Simulation summary

DD-RSH-CAM gives the point defect Mn_{Ti} in rhombohedral BaTiO3 a distance between Mn and its nearest neighbor O in the +3 charge state of 1.77 Å, a displacement of Mn from the lattice site in charge state +3 of 0.23 Å, a distance between Mn and its nearest neighbor O in the +2 charge state of 1.84 Å, a displacement of Mn from the lattice site in charge state +2 of 0.33 Å, a distance between Mn and its nearest neighbor O in the 0 charge state of 1.83 Å and a displacement of Mn from the lattice site in charge state 0 of 0.10 Å.
r2SCAN meta-GGA predicts that the point defect Mn_{Si} in zircon (ZrSiO4) (remark: this charge state isn't settled) has a distance between Mn and its nearest neighbor O in the +3 charge state of 1.61 Å and a displacement of Mn from the lattice site in charge state +3 of 0.00 Å.
HSE06 hybrid DFT predicts that the point defect Mn_{W} in WO3 (P21/c) has a distance between Mn and its nearest neighbor O in the -5 charge state of 1.80 Å and a displacement of Mn from the lattice site in charge state -5 of 0.11 Å.
r2SCAN meta-GGA gives the point defect Mn_{Pb} in tetragonal PbTiO3 a distance between Mn and its nearest neighbor O in the +1 charge state of 1.87 Å and a displacement of Mn from the lattice site in charge state +1 of 1.20 Å.